{"formula": "Rh(acac)(cod) adsorbed on Rh(111) precovered with 0.6 acac per nm²", "case": "1.57 nm² cell, acac: acetylacetonate, cod: 1,5-cyclooctadiene", "xc": "rev-vdW-DF2", "maximum Rh–C bond distance in the adsorbate [Å]": 2.15}